formula & symmetry & method & result & measured \\
\hline
CsV$_2$TeO$_8$ & P-3 & r²SCAN & shortest V–O distance 1.61 angstrom; shortest Te–O distance 1.99 angstrom; shortest Cs–O distance 3.22 angstrom & - \\
C16H14F2N2O2 & P-1 & r²SCAN+rVV10 & electron effective mass along a direction 16° from [101] 3.5 m_e; conduction-band effective mass 20° off the ac-plane normal 7.8 m_e; m$_n$* at 20° to the bc-plane normal 37 m_e & - \\
ZrMnSb2 & C2/m & r²SCAN & shortest Mn–Sb distance 2.67 angstrom; shortest Zr–Sb distance 3.01 angstrom & - \\
C$_8$H$_{15}$NO$_6$ & P1 & HSE06 & theoretical energy band gap 5.18 eV & - \\
K2Ti2Se5 & C2/c & r²SCAN+rVV10 & average Bader volume of K 20.9 Å^3; average Bader volume of Ti 10.6 Å^3; average Bader volume of Se 35.7 Å^3 & - \\
MnRh5Cu2 & I4/mmm & r²SCAN & bulk elastic modulus 217 GPa & - \\
KV$_3$O$_8$ (potassium trivanadate) & P2$_1$/m & r²SCAN & electric field gradient V$_{zz}$ at K -2.35 ×10²¹ V/m²; asymmetry parameter of the electric field gradient at K 0.38; K quadrupolar coupling constant C$_Q$ (absolute value) 3.43 MHz; highest zero-field quadrupole resonance frequency of the K nuclei 1.76 MHz & - \\
Hf$_3$VRu$_4$ & P4/mmm & r²SCAN & C11 394 GPa; C12 120 GPa; C13 127 GPa; C33 400 GPa; C44 87.5 GPa; C66 83.5 GPa & - \\
Tl$_2$CdGeBr$_6$ & R3 & r²SCAN+rVV10 & conduction-band density-of-states effective mass 0.76 m_e; effective density of states in the conduction band at 300 K 1.7e+19 cm⁻³; CB1–CB2 separation 1.76 eV; hole effective mass 0.86 m_e; density of states effective mass of holes 2.3 m_e; VB effective density of states at 300 K 8.7e+19 cm⁻³ & - \\
MgAs$_4$ & P2$_1$/c & r²SCAN & bulk elastic modulus 50 GPa & - \\
Sc$_4$PtCu$_2$Ag & R-3m & r²SCAN & Sc 3d orbital occupancy per atom 1.9; scandium 3d band centre (filled states only, Fermi level at zero) -2.11 eV; Pt 5d orbital occupancy per atom 9.0; platinum 5d band centre (filled states only, Fermi level at zero) -4.00 eV; Cu 3d orbital occupancy per atom 9.7; copper 3d band centre (filled states only, Fermi level at zero) -3.16 eV & - \\
RbKPu$_2$Cl$_8$ & P2/m & r²SCAN+rVV10 & mean atomic volume 33.0 Å³ per atom & - \\
MgSe (magnesium selenide) & R3m & HSE06 & theoretical energy band gap 3.68 eV & MgSe (zincblende, F-43m): band gap 4.0 eV \\
SrRh$_4$B$_4$ & P4$_2$/n & r²SCAN & maximum ρλ over the transport axes 38.3 ×10⁻¹⁶ Ω m² & - \\
RbK2LuV2O8 & P-3m1 & r²SCAN & energy above hull (E$_{hull}$) 0.0 meV atom⁻¹; cohesion energy 5.58 eV per atom; ρ$_{calc}$ 4.15 g/cm3 & - \\
Y$_3$RuAl$_3$Sn$_2$ & P-62m & r²SCAN & shortest Ru–Al distance 2.68 angstrom; shortest Y–Ru distance 2.87 angstrom; shortest Al–Sn distance 2.93 angstrom & - \\
ordered Sr$_{0.5}$Ca$_{0.5}$Pt$_2$ & F-43m & r²SCAN & R(450 nm) 49 %; R(550 nm) 61 %; R(633 nm) 61 %; R(650 nm) 63 % & - \\
NbCuZnGa & Pmmm & r²SCAN & real part of the dielectric function at 633 nm 7.0; ε$_2$ at 633 nm 12 & - \\
Ba$_2$MgTe$_3$O$_{12}$ & R-3m & r²SCAN & energy above hull (E$_{hull}$) 55 meV atom⁻¹; cohesion energy 4.43 eV per atom; ρ$_{calc}$ 5.53 g/cm3; formation energy E$_f$ calculated with spin–orbit coupling (SOC) -1.824 eV per atom & - \\
Hf$_3$RhAu$_2$Al$_3$ & P-62m & r²SCAN & ε″ (interband, 3 eV) 17; ε″ (interband, 5 eV) 9.7 & - \\
Ti$_5$VZn$_2$ & I4/mmm & r²SCAN & plasma energy 3.73 eV; rms Fermi velocity ⟨v_F²⟩^(1/2) 3.39 ×10⁵ m/s; product of resistivity and mean free path 12.9 ×10⁻¹⁶ Ω m²; minimum plasma energy ħω_p 2.64 eV; max. plasma freq. 4.17 eV; ρλ product along the best axis 10.5 ×10⁻¹⁶ Ω m² & - \\
LiHAt & C2/m & r²SCAN+rVV10 shifted to the HSE06 gap & refractive index at 589 nm at 26° to the c axis 1.86; refractive index n$_b$ at 589 nm 1.88; RI at 589 nm (vibration direction 27° from a) 1.91 & - \\
Cs$_2$In$_3$ & I4/mmm & r²SCAN & Cs 5p orbital occupancy per atom 5.9; cesium 5p band centre (filled states only, Fermi level at zero) -10.62 eV; In 5s orbital occupancy per atom 1.2; indium 5s band centre (filled states only, Fermi level at zero) -5.19 eV; In 5p orbital occupancy per atom 2.2; indium 5p band centre (filled states only, Fermi level at zero) -2.20 eV & - \\
Cs2Ce2VSe6 & C2/m & r²SCAN+rVV10 & VB effective density of states at 300 K 1.2e+21 cm⁻³; energy separation to the next valence band of the same spin 0.00 eV; absolute VBM↑–VBM↓ separation 0.83 eV & - \\
Fe5(TeO3)6Cl2 & P1 & r²SCAN+U+rVV10 & VB effective density of states at 300 K 6.3e+20 cm⁻³; energy separation to the next valence band of the same spin 1.17 eV; absolute VBM↑–VBM↓ separation 0.89 eV & - \\
C$_{16}$H$_{19}$ClO$_2$S & P-1 & r²SCAN & r2SCAN band gap without spin-orbit coupling 3.26 eV & - \\
Y$_2$BiAs & R-3m & r²SCAN+rVV10 & C$_{abs}$/V of a small sphere in water (400–700 nm) 10 μm²/μm³; C$_{abs}$/V of a small sphere in water (700–1350 nm) 5.4 μm²/μm³ & - \\
Rh$_4$CuGe$_2$ & R-3m & r²SCAN & ε″ (interband, 3 eV) 12; ε″ (interband, 5 eV) 8.0 & - \\
LaMg$_4$Zn & P-62m & r²SCAN & C$_{abs}$/V of a small sphere in water (400–700 nm) 19 μm²/μm³; C$_{abs}$/V of a small sphere in water (700–1350 nm) 4.0 μm²/μm³ & - \\
Sr$_2$Pd$_3$ZnSn$_4$ & P-4m2 & r²SCAN & ε″ (interband, 0.5 eV) 48; ε″ (interband, 0.75 eV) 34; ε″ (interband, 1 eV) 28; ε″ (interband, 1.25 eV) 20; ε″ (interband, 1.5 eV) 16; ε″ (interband, 2 eV) 11 & - \\
BaPd$_3$Sn & Imma & r²SCAN & electric field gradient V$_{zz}$ at Ba 3.38 ×10²¹ V/m²; asymmetry parameter of the electric field gradient at Ba 0.10; Ba quadrupolar coupling constant C$_Q$ (absolute value) 19.3 MHz; highest zero-field quadrupole resonance frequency of the Ba nuclei 9.66 MHz; electric field gradient V$_{zz}$ at Sn -18.3 ×10²¹ V/m²; asymmetry parameter of the electric field gradient at Sn 0.20 & - \\
PrPt$_4$In & F-43m & r²SCAN & R(450 nm) 59 %; R(550 nm) 60 %; R(633 nm) 56 %; R(650 nm) 55 % & - \\